First-principles data

At the transition-state theory on HSE06-D3(BJ)//r2SCAN+rVV10 level, the etch step (*O)3Si(SH) + H2O(g) → (*O)3Si(OH) + H2S(g) (H2O replacing SH) on single-silanol-terminated (101) surface of α-cristobalite SiO2 with a hydroxyl density of 4.9 nm⁻² (1.63 nm² cell) (remark: r2SCAN+rVV10 missed its lab check on barriers; a higher saddle may lie on the way) shows a common logarithm of the rate in s⁻¹ per empty site for crossing the barrier from the gas at 1 Torr and 250 °C of -4.7, a common logarithm of the rate in s⁻¹ per empty site for crossing the barrier from the gas at 1 Torr and 600 °C of -2.0, a log10 of the rate constant in s⁻¹ for passage from the adsorbed state through the TS at 25 °C of -10.2, a log10 of the rate constant in s⁻¹ for passage from the adsorbed state through the TS at 250 °C of -0.5 and a log10 of the rate constant in s⁻¹ for passage from the adsorbed state through the TS at 600 °C of 4.7. At the transition-state theory on ωB97M-V//r2SCAN+rVV10 with a CCSD(T) cluster correction level, the etch step (*Si)Si(OH)3 + HF(g) → *SiH + SiF(OH)3(g) (HF breaking the last Si-Si back bond; once the site has reacted with 2 H2O) on Si(111), with one H on each top Si atom (1.15 nm² cell) (remark: r2SCAN+rVV10 missed its lab check on barriers) shows a log10 of the pseudo-first-order rate constant in s⁻¹ per free site, from the gas at 1 Torr and 25 °C of -21.1, a log10 of the pseudo-first-order rate constant in s⁻¹ per free site, from the gas at 1 Torr and 250 °C of -11.1, a log10 of the pseudo-first-order rate constant in s⁻¹ per free site, from the gas at 1 Torr and 600 °C of -5.6, a lg(k/s⁻¹) at 25 °C, reactant already adsorbed of -18.1, a lg(k/s⁻¹) at 250 °C, reactant already adsorbed of -5.1 and a lg(k/s⁻¹) at 600 °C, reactant already adsorbed of 1.8. At the transition-state theory on ωB97M-V//r2SCAN+rVV10 with a CCSD(T) cluster correction level, the reaction SnH4(g) → SnH3* + H* (dissociative adsorption; SnH3 goes to the Ge atom and H to the Si atom) at the two atoms of one dimer (bare Si and bare Ge) on otherwise H-terminated Si(001)-(2×1) (2.36 nm² cell) (remark: r2SCAN+rVV10 missed its lab check on barriers) shows a lg(r/s⁻¹) per free surface site, gas → TS, 1 Torr, 1000 °C of 4.2, a common logarithm of the rate constant in s⁻¹ for the adsorbed reactant to cross the barrier at 400 °C of 11.4, a common logarithm of the rate constant in s⁻¹ for the adsorbed reactant to cross the barrier at 600 °C of 11.6, a common logarithm of the rate constant in s⁻¹ for the adsorbed reactant to cross the barrier at 800 °C of 11.7 and a common logarithm of the rate constant in s⁻¹ for the adsorbed reactant to cross the barrier at 1000 °C of 11.8.